Computed values

According to r2SCAN + T-matrix and Boltzmann transport, Rh on Si's site in diamond cubic Si (space group Fd-3m) (neutral, 1 unpaired electron, 1e20 defects/cm³, 300 K, relaxation-time approximation) (remark: this method missed its lab check; leaves out scattering by the defect's spin or reorientation; rough, as its electronic state depends on the k-points) has a phonon frequency f_50 at 50% of the accumulated κph of 3.9 THz and a Λph at 50% cumulative κph of 71 nm.
At the r2SCAN + T-matrix and Boltzmann transport level, a Cr interstitial in β-silicon carbide (within the relaxation time approximation at 300 K, 1 × 10^20 defects per cm^3, each with charge +1 and 5 unpaired electrons, no scattering by free carriers) (remark: this method missed its lab check on dopants that give free carriers; the defect's scattering is probably a little low; leaves out scattering by the defect's spin or reorientation; may not be converged in the phonon mesh) shows a phonon frequency f_50 at 50% of the accumulated κph of 2.0 THz and a Λph at 50% cumulative κph of 2800 nm.
At the PBEsol (partly with r2SCAN force constants) + T-matrix and Boltzmann transport level, interstitial Fe in α-Al2O3 (space group R-3c) (neutral, 2 unpaired electrons, 1e20 defects/cm³, 300 K, relaxation-time approximation) (remark: the same calculation in r2SCAN missed its lab check; leaves out scattering by the defect's spin or reorientation; may not be converged in the phonon mesh) shows a phonon frequency f_50 at 50% of the accumulated κph of 4.6 THz and a Λph at 50% cumulative κph of 31 nm.
At the r2SCAN + T-matrix and Boltzmann transport level, I on C's site in C (space group Fd-3m) (charge +2, 1 unpaired electron, no free-carrier scattering, 1e20 defects/cm³, 300 K, relaxation-time approximation) (remark: this method missed its lab check on dopants that give free carriers; leaves out scattering by the defect's spin or reorientation) shows a phonon frequency f_50 at 50% of the accumulated κph of 13 THz and a Λph at 50% cumulative κph of 79 nm.
According to HSE06 (partly with r2SCAN force constants) + T-matrix and Boltzmann transport, interstitial Na in wurtzite GaN (space group P63mc) (charge +1, no free-carrier scattering, 1e20 defects/cm³, 300 K, relaxation-time approximation) (remark: the same calculation in r2SCAN missed its lab check on dopants that give free carriers; the defect's scattering is probably a little low) has a phonon frequency f_50 at 50% of the accumulated κph of 2.2 THz and a Λph at 50% cumulative κph of 1100 nm.
According to r2SCAN + T-matrix and Boltzmann transport, interstitial Pt in zinc-blende GaAs (space group F-43m) (neutral, 1e20 defects/cm³, 300 K, relaxation-time approximation) (remark: this method missed its lab check; rough, as an atom is too loosely held to be harmonic) has a phonon frequency f_50 at 50% of the accumulated κph of 2.1 THz and a Λph at 50% cumulative κph of 59 nm.
According to r2SCAN + T-matrix and Boltzmann transport, interstitial As in zinc-blende GaP (space group F-43m) (charge -1, no free-carrier scattering, 1e20 defects/cm³, 300 K, relaxation-time approximation) (remark: this method missed its lab check on dopants that give free carriers; the defect's scattering is probably a little low) has a phonon frequency f_50 at 50% of the accumulated κph of 1.2 THz and a Λph at 50% cumulative κph of 230 nm.
According to r2SCAN + T-matrix and Boltzmann transport, Ga substituting for Si in beta-silicon nitride (space group P6_3/m) (neutral charge state, 1 unpaired electron, defect concentration 1 × 10²⁰ cm⁻³, T = 300 K, RTA) (remark: this method missed its lab check; leaves out scattering by the defect's spin or reorientation; may not be converged in the phonon mesh; this method makes the pure crystal's conductivity far too high; sensitive to a small gap between the defect's levels) has a phonon frequency f_50 at 50% of the accumulated κph of 2.7 THz and a Λph at 50% cumulative κph of 480 nm.
At the r2SCAN + T-matrix and Boltzmann transport level, Ge substituting for Zn in zinc telluride (space group F-43m) (1e20 neutral defects per cm³ at 300 K, in the relaxation time approximation) (remark: this method missed its lab check) shows a phonon frequency f_50 at 50% of the accumulated κph of 1.6 THz and a Λph at 50% cumulative κph of 66 nm.
At the HSE06 (partly with r2SCAN force constants) + T-matrix and Boltzmann transport level, Ge substituting for As in zinc-blende aluminum arsenide (space group F-43m) (within the relaxation time approximation at 300 K, 1 × 10^20 defects per cm^3, each with charge +1 and 2 unpaired electrons, no scattering by free carriers) (remark: the same calculation in r2SCAN missed its lab check on dopants that give free carriers; the defect's scattering is probably a little low; leaves out scattering by the defect's spin or reorientation; rough, as its electronic state depends on the k-points) shows a phonon frequency f_50 at 50% of the accumulated κph of 1.6 THz and a Λph at 50% cumulative κph of 220 nm.
At the r2SCAN + T-matrix and Boltzmann transport level, a N interstitial in β-gallium(III) oxide (space group C2/m) (neutral charge state, 1 unpaired electron, defect concentration 1 × 10²⁰ cm⁻³, T = 300 K, RTA) (remark: this method missed its lab check; leaves out scattering by the defect's spin or reorientation) shows a phonon frequency f_50 at 50% of the accumulated κph of 2.1 THz and a Λph at 50% cumulative κph of 87 nm.
At the HSE06 (partly with r2SCAN force constants) + T-matrix and Boltzmann transport level, Zn substituting for In in bixbyite indium(III) oxide (space group Ia-3) (C2-symmetric In site, neutral, 1 unpaired electron, 1e20 defects/cm³, 300 K, relaxation-time approximation) (remark: the same calculation in r2SCAN missed its lab check; leaves out scattering by the defect's spin or reorientation; the change in the bonds probably reaches beyond the atoms calculated) shows a phonon frequency f_50 at 50% of the accumulated κph of 1.3 THz and a Λph at 50% cumulative κph of 140 nm.
At the r2SCAN + T-matrix and Boltzmann transport level, Ag substituting for Ge in zinc-blende GeSi (ordered model, q = -1, n_def = 1×10²⁰ cm⁻³, T = 300 K, BTE-RTA without phonon-carrier scattering) (remark: this method missed its lab check on dopants that give free carriers; rough, as its electronic state depends on the k-points; the real, disordered material conducts heat much less well; sensitive to a small gap between the defect's levels) shows a phonon frequency f_50 at 50% of the accumulated κph of 1.4 THz and a Λph at 50% cumulative κph of 160 nm.
According to r2SCAN + T-matrix and Boltzmann transport, a Cr interstitial in germanium-I (within the relaxation time approximation at 300 K, 1 × 10^20 defects per cm^3, each with charge +1 and 5 unpaired electrons, no scattering by free carriers) (remark: this method missed its lab check on dopants that give free carriers; leaves out scattering by the defect's spin or reorientation) has a phonon frequency f_50 at 50% of the accumulated κph of 1.0 THz and a Λph at 50% cumulative κph of 800 nm.
According to HSE06 (partly with r2SCAN force constants) + T-matrix and Boltzmann transport, a Fe interstitial in w-indium(III) nitride (within the relaxation time approximation at 300 K, 1 × 10^20 defects per cm^3, each with charge +2 and 4 unpaired electrons, no scattering by free carriers) (remark: the same calculation in r2SCAN missed its lab check on dopants that give free carriers; the defect's scattering is probably a little low; leaves out scattering by the defect's spin or reorientation) has a phonon frequency f_50 at 50% of the accumulated κph of 1.4 THz and a Λph at 50% cumulative κph of 670 nm.
According to PBEsol (partly with r2SCAN force constants) + T-matrix and Boltzmann transport, Bi substituting for As in zinc-blende indium(III) arsenide (space group F-43m) (1e20 neutral defects per cm³ at 300 K, in the relaxation time approximation) (remark: the same calculation in r2SCAN missed its lab check; the host's gap nearly or wholly closes in this functional) has a phonon frequency f_50 at 50% of the accumulated κph of 0.88 THz and a Λph at 50% cumulative κph of 200 nm.
According to r2SCAN + T-matrix and Boltzmann transport, W substituting for B in zinc-blende boron phosphide (neutral charge state, 1 unpaired electron, defect concentration 1 × 10²⁰ cm⁻³, T = 300 K, RTA) (remark: this method missed its lab check; leaves out scattering by the defect's spin or reorientation; rough, as its electronic state depends on the k-points; the force constants are rough; sensitive to a small gap between the defect's levels) has a phonon frequency f_50 at 50% of the accumulated κph of 6.4 THz and a Λph at 50% cumulative κph of 61 nm.
According to PBEsol (partly with r2SCAN force constants) + T-matrix and Boltzmann transport, an As interstitial in rock-salt magnesia (charge state -1, free-carrier scattering neglected, defect concentration 1 × 10²⁰ cm⁻³, T = 300 K, RTA) (remark: the same calculation in r2SCAN missed its lab check on dopants that give free carriers; the defect's scattering is probably a little low) has a phonon frequency f_50 at 50% of the accumulated κph of 6.3 THz and a Λph at 50% cumulative κph of 16 nm.
At the PBEsol (partly with r2SCAN force constants) + T-matrix and Boltzmann transport level, a Na interstitial in wurtzite zinc(II) oxide (charge state +1, free-carrier scattering neglected, defect concentration 1 × 10²⁰ cm⁻³, T = 300 K, RTA) (remark: the same calculation in r2SCAN missed its lab check on dopants that give free carriers; the defect's scattering is probably a little low) shows a phonon frequency f_50 at 50% of the accumulated κph of 1.7 THz and a Λph at 50% cumulative κph of 170 nm.
According to HSE06 (partly with r2SCAN force constants) + T-matrix and Boltzmann transport, a vacant O lattice site in rutile germania (space group P4_2/mnm) (1e20 neutral defects per cm³ at 300 K, in the relaxation time approximation) (remark: the same calculation in r2SCAN missed its lab check; a lower structure may have been missed; this charge state may not be the stable one) has a phonon frequency f_50 at 50% of the accumulated κph of 4.1 THz and a Λph at 50% cumulative κph of 33 nm.
At the r2SCAN + T-matrix and Boltzmann transport level, Ni substituting for Hf in monoclinic hafnia (within the relaxation time approximation at 300 K, 1 × 10^20 defects per cm^3, each with charge -2 and 2 unpaired electrons, no scattering by free carriers) (remark: this method missed its lab check on dopants that give free carriers; the defect's scattering is probably a little low; leaves out scattering by the defect's spin or reorientation; the host's anharmonic force constants fit less well than usual) shows a phonon frequency f_50 at 50% of the accumulated κph of 2.2 THz and a Λph at 50% cumulative κph of 39 nm.